First-principles data

Task: estimate the GGA-PBE result for hexagonal LaFe3Si2 (P6/mmm, no. 191) ((0001) in-plane biaxial strain of -1.2%) (remark: doubtful).
Answer: ΔE vs. the undeformed cell 2.932 meV atom⁻¹

Q: What does GFN1-xTB (tight binding) give for Ag5FCl4 (I4/mmm) (+2% biaxial strain in the (100) plane)?
A: The ΔE vs. the undeformed cell is 3.685 meV atom⁻¹ and the average in-plane stress (tensile positive) is 1.322 GPa.

Task: estimate the rev-vdW-DF2 result for ZrI4 (P-43m) (-1% biaxial strain in the (001) plane).
Answer: ΔE vs. the undeformed cell 0.412 meV atom⁻¹ and average in-plane stress (tensile positive) -0.139 GPa

Task: estimate the MACE-MPA-0+D3(BJ) (machine-learned potential) result for ilmenite-type MnNiO3 (R-3, no. 148) (under biaxial strain of -2.4% in the (11-20) plane, other dimensions fixed).
Answer: ΔE vs. the undeformed cell 17.93 meV atom⁻¹ and average in-plane stress (tensile positive) -12.87 GPa

Task: estimate the GGA-PBEsol result for trigonal ordered Cd0.5Zn0.5O (P3m1, no. 156) ((0001) in-plane biaxial strain of +1%).
Answer: ΔE vs. the undeformed cell 1.111 meV atom⁻¹ and average in-plane stress (tensile positive) 1.368 GPa

Task: estimate the CHGNet 0.3.0 (machine-learned potential) result for K2NiF4-type Sr2RuO4 ((001) in-plane biaxial strain of -1.5%).
Answer: ΔE vs. the undeformed cell 4.113 meV atom⁻¹ and average in-plane stress (tensile positive) -3.541 GPa

Task: estimate the GGA-PBEsol result for CsRbO (F-43m) (-1.5% biaxial strain in the (001) plane, other dimensions held).
Answer: ΔE vs. the undeformed cell 3.196 meV atom⁻¹ and average in-plane stress (tensile positive) -1.179 GPa

Q: What does GGA-PBE give for zinc-blende Si0.5Ge0.5 ((110) in-plane biaxial strain of -0.8%)?
A: The ΔE vs. the undeformed cell is 1.561 meV atom⁻¹ and the average in-plane stress (tensile positive) is -1.429 GPa.